formula & space group & case & theory & remark & result \\
\hline
sapphire (Al$_2$O$_3$) & - & Ge–vacancy complex (GeAl–VO) & DFT-HSE06 & Ge_Al–v_O can rearrange into a lower defect & spin magnetic moment in the +3 charge state 0 μ_B; spin magnetic moment in the +1 charge state 0 μ_B; spin magnetic moment in the 0 charge state 1 μ_B; spin magnetic moment in the -1 charge state 0 μ_B; spin magnetic moment in the -2 charge state 1 μ_B \\
zinc-blende GaAs & F-43m & Cu on Ga's site next to Ga on As's site & DFT-HSE06 & Cu_Ga–Ga_As(+2) can rearrange into a lower defect; Cu_Ga–Ga_As can rearrange into a lower defect & spin magnetic moment in the +2 charge state 0 μ_B \\